Computed values

## Sc2Y2As2BiSb (space group Pm)
HSE06 results
alloy formation enthalpy from the R3m parent compounds ScYAsSb and ScYAsBi: 1.196 meV atom⁻¹